First-principles data

When a free-standing (111) film of 5 cation layers cut from cubic (Fm-3m) ZrO2 (at +3% biaxial strain, bare, held to its symmetry) is calculated with one-shot HSE06 on r2SCAN+rVV10 orbitals and geometries (remark: not checked against measurements), the energy of the bulk counterpart under the same strain above the strain-free bulk P21/c phase is 237.3 meV per cation.